Simulation summary

According to PBE+U, orthorhombic Ag2CrO3 [Pnna] has an atomic volume of 13 Å^3/atom.
According to GGA-PBEsol, tetragonal Pd4Co5 [I4/mmm] has an atomic volume of 12 Å^3/atom.